Simulation summary

r2SCAN with HSE06 band edges gives a P monovacancy (VP) in CaCuP (space group P6$_3$/mmc) (optimal growth conditions for forming the defect) (remark: further charges may be stable) a formation energy with Fermi level at valence band top (charge +1) of 1.83 eV and a formation energy with Fermi level at valence band top (charge 0) of 2.21 eV.
hybrid DFT (HSE06) gives Cr in an interstitial position (Cr$_\text{i}$) in alpha-N$_4$Si$_3$ (space group P31c) (remark: further charges may be stable) an emission width at 300 K (electron capture at charge +2) of 0.68 eV.
r2SCAN+rVV10 with HSE06 band edges predicts that S-site P (PS) in 4H-S$_2$Sn (Wyckoff position 2a (0, 0, 0.12)) (remark: further charges may be stable) has a transition level above valence band (+3/0) of 1.19 eV, a transition level below conduction band (+3/0) of 0.96 eV, a transition level above valence band (0/-1) of 1.20 eV and a transition level below conduction band (0/-1) of 0.95 eV.
r2SCAN with HSE06 band edges predicts that P on Si's site in La2Si2O7 (space group P1) (site 1a at 0.46 0.87 0.05) has a transition level above valence band (+1/-1) of 4.83 eV and a transition level below conduction band (+1/-1) of 1.33 eV.
hybrid DFT (HSE06) gives the (100) tetragonal perovskite O$_3$SnTi surface (space group P4mm) (terminated by SnO over TiO$_2$, from the bulk band edges) an ionization potential of 4.97 eV.
DFT (r2SCAN) predicts that the (021) MgO$_8$Zn$_7$ surface (space group Cm) (terminated by MgZn$_3$O$_4$ over Zn$_4$O$_4$, from the bulk band edges) has an electron affinity of 4.33 eV.
RPA+ on HSE06's orbitals gives V$_\text{Zn}$-mediated Mg$_\text{Zn}$ diffusion in wurtzite OZn (-2 charge state) (remark: this method missed its lab check) a migration barrier (within the (0 0 1) plane) of 1.12 eV.
r2SCAN with HSE06 band edges gives an Ag monovacancy (VAg) in AgAsO$_4$Sr (space group Cmcm) (remark: further charges may be stable) a transition level above valence band (0/-1) of 1.17 eV and a transition level below conduction band (0/-1) of 1.96 eV.